Simulation summary

According to HSE, HfZrTaNbSn2 in C2, no. 5 has a density of electronic states g(E) within roughly 0.4 eV on either side of the Fermi level of 0.412 states/eV per atom.

At the MGGAC level, n-butane (C4H10) (-2.4% equibiaxial strain in (001)) shows a CBM effective mass of 2.10 m_e.

At the GGA-PBEsol level, RhCo6 in C2/m, no. 12 (+1.5% equibiaxial strain in (001)) shows a magnetization M of 1.5 Bohr magnetons per atom.

At the GGA-PBEsol level, Zn5In2S8 in I-4m2, no. 119 (uniaxially strained by -1.6% along [110]) shows a V/N of 21 Å³ per atom.

According to GGA-PBEsol, Be2Zn5S7 in R3m (+2% biaxial strain in the (0001) plane) has a CBM effective mass of 0.23 m_e.

According to HSE, ordered Sc4.5In1.5N in P-3m1, no. 164 has a calculated bandgap of 0.0 eV.

According to rev-vdW-DF2, Hf2SnSSe5 in P3m1 (+2% biaxial strain in the (0001) plane) has a harmonic mean of the directional hole effective masses of 0.590 m_e, a strain energy of 7.971 meV per atom and an average in-plane stress (σ_xx + σ_yy)/2 (tensile > 0) of 2.527 GPa.

At the mBEEF level, LaIr2Zn2 in I4/mmm, no. 139 shows a density of electronic states g(E) within roughly 0.2 eV on either side of the Fermi level of 0.427 states/eV per atom.

At the WC level, HfReIr2Co2Al2 in P-4m2, no. 115 shows a density of electronic states g(E) within roughly 0.2 eV on either side of the Fermi level of 0.843 states/eV per atom.

At the HSE level, TiPt3Ag2 in Cmmm shows a V/N of 16 Å³ per atom.

At the r²SCAN level, ZrB2C in R-3m, no. 166 (remark: without LO-TO splitting) shows a maximum zone-center phonon frequency (no LO-TO splitting) of 1355 cm⁻¹.

At the HSE level, Ti2FeIr2PdZnGa in I2_12_12_1, no. 24 (uniaxially strained by -2.4% along [100]) shows a magnetization M of 0.2 Bohr magnetons per atom.

According to r²SCAN, Mg2MoSe5 in Cmcm (at 15 GPa) has a density of electronic states g(E) within roughly 0.4 eV on either side of the Fermi level of 0.453 states/eV per atom.

At the GGA-PBEsol level, CuAu5In2 in Pmm2, no. 25 (+1% equibiaxial strain in (010)) shows a strain energy of 1.243 meV per atom and an average in-plane stress (σ_xx + σ_yy)/2 (tensile > 0) of 0.864 GPa.

According to MS-B86bl, NiAgAl4 in P3m1, no. 156 has a formation energy per atom of -0.2 eV atom⁻¹.

According to r²SCAN, CrRhPd6 in P4/mmm, no. 123 (-2% equibiaxial strain in (110)) (remark: doubtful) has a density of electronic states g(E) within roughly 0.4 eV on either side of the Fermi level of 1.324 states/eV per atom, a max. atomic spin moment m_s of 3.385 μB, a strain energy of 6.816 meV per atom and an average in-plane stress (σ_xx + σ_yy)/2 (tensile > 0) of -3.862 GPa.